DFT results

Ca2Rh2Hg [Immm] / PET-OMAD-S (machine-learned potential) / softest optical mode frequency at q = 0 (negative if unstable) 67.45 cm⁻¹
Ta6Mn4CoPd [I4/mmm] / BLYP / net magnetization 0.13 μB per atom